{"compound": "Ba7SrGa32O56", "space_group": "C2, #5", "method": "HSE06 hybrid DFT", "calculated fundamental gap including spin–orbit effects [eV]": 4.24}
{"compound": "rock salt LuN", "measured": "formation enthalpy -72.2 kcal/mol (NaCl type)", "method": "r2SCAN meta-GGA", "formation enthalpy [eV atom⁻¹]": -2.0}
{"compound": "perovskite LaLuO3", "method": "HSE06 hybrid DFT", "remark": "without LO-TO splitting", "maximum zone-center phonon frequency (no LO-TO splitting) [cm-1]": 632}
{"compound": "In7AlP8", "space_group": "F-43m, #216", "system": "nickel at an interstitial site (Ni_i)", "method": "r²SCAN+rVV10", "binding energy Eb of one inserted Ni atom [eV]": -1.20, "V(host + one Ni atom) − V(host) [Å³]": 3.5, "change in total magnetization of the cell upon insertion of one Ni atom [Bohr magnetons]": 0.00}
{"compound": "ThAl4C4", "space_group": "I4/m, #87", "method": "r2SCAN meta-GGA", "magnetization M [Bohr magnetons per atom]": 0.0}
{"compound": "(1 1 2)-oriented Sr3AlHO4 surface", "space_group": "I4/mcm, #140", "method": "r2SCAN meta-GGA", "surface formation energy [J/m^2]": 1.0}
{"compound": "Rh3AsSe7", "space_group": "R3, #146", "method": "r²SCAN+rVV10", "calculated band gap [eV]": 0.6}
{"compound": "Hf6In2N", "space_group": "P-3m1", "system": "(10-10) surface", "method": "the study of adsorption in HSE06+D4 (starting from r²SCAN's structures)", "ΔE_H* (HSE06+D4) [eV]": -1.20, "ΔE_N* (HSE06+D4) [eV]": -3.19, "E_ads(H) − E_ads(N) (HSE06+D4) [eV]": 1.98}
{"compound": "(1 0 5)-oriented Cs2Rb4O surface", "space_group": "I4/mmm, #139", "method": "r2SCAN meta-GGA", "work function φ [eV]": 1.9}
{"compound": "Ga(NO2)(NO3)4", "space_group": "C2, #5", "method": "r²SCAN+rVV10", "modulus of rigidity [GPa]": 9, "Young's modulus of elasticity [GPa]": 23}
{"compound": "Cd8Zn3ReTe12", "space_group": "P1", "method": "r²SCAN+rVV10", "mean atomic volume [A^3/atom]": 33}
{"compound": "Ag2MgSnS4", "space_group": "Pc", "system": "(010) surface", "method": "r²SCAN+rVV10", "surface formation energy [J/m^2]": 0.5}
{"compound": "(2 0 1)-oriented Ti2WB2 surface", "space_group": "P4/mbm, #127", "method": "r2SCAN meta-GGA", "work function φ [eV]": 4.3}
{"compound": "GeAs2Se4", "space_group": "R-3m, #166", "method": "HSE06 hybrid DFT", "calculated band gap [eV]": 0.8}
{"compound": "Nb2MoO8", "space_group": "P1, #1", "method": "r2SCAN meta-GGA", "mean atomic volume [A^3/atom]": 14}
{"compound": "cristobalite-type BAsO4", "method": "r2SCAN meta-GGA", "formation enthalpy [eV atom⁻¹]": -1.8}
{"compound": "Ag2CdSnTe2Se2", "space_group": "P1, #1", "method": "r2SCAN meta-GGA", "density [g/cm³]": 5.78, "decomposition energy (negative if stable) [meV per atom]": 10, "cohesive energy [eV atom⁻¹]": 2.80}
{"compound": "Ba2SiO4", "space_group": "Pnma, #62", "method": "HSE06 hybrid DFT", "calculated smallest direct band-gap energy Eg,dir [eV]": 4.55}
{"compound": "Sr3Ir2O7", "space_group": "P2/c, #13", "method": "r2SCAN meta-GGA", "modulus of rigidity [GPa]": 53, "Young's modulus of elasticity [GPa]": 143}
{"compound": "(1 0 0)-oriented Sr3AlSb3 surface", "space_group": "Cmce, #64", "method": "r2SCAN meta-GGA", "surface formation energy [J/m^2]": 0.4}
{"compound": "VMnGa5", "space_group": "Cmmm, #65", "method": "r2SCAN meta-GGA", "site magnetic moment (max.) [Bohr magnetons]": 3.01, "magnetization [T]": 0.33, "abs((N_↑ − N_↓)/(N_↑ + N_↓)) at EF [%]": 16, "energy gain of the FM state over the most stable alternative spin configuration [meV per magnetic atom]": 10}
{"compound": "TbIrGa3", "space_group": "Pnma, #62", "method": "r2SCAN meta-GGA", "formation enthalpy [eV atom⁻¹]": -0.7}
{"compound": "HoNbB4", "space_group": "Pbam", "system": "(211) surface", "method": "r2SCAN meta-GGA", "remark": "on (211), with the saddle 0.56 eV below the gas", "kinetic barrier to dissociative adsorption of NH3 gas with the r2SCAN meta-GGA [eV]": 0.00}
{"compound": "PdSi26C27", "space_group": "F-43m, #216", "method": "r2SCAN meta-GGA", "density [g/cm³]": 3.42, "decomposition energy (negative if stable) [meV per atom]": 100, "cohesive energy [eV atom⁻¹]": 6.33, "electronic density of states at the Fermi level N(EF) [per eV per atom]": 0.07}